Calculated properties

formula	symmetry	theory	shortest Ge nearest-neighbour distance [angstrom]	maximum first-shell bond length around germanium [angstrom]
PdGeSe4	P2/m	r²SCAN+D3(BJ)	2.510	2.555
Sn2Ge3S2Te3	Cm, no. 8	hybrid DFT (HSE06)	2.444	3.317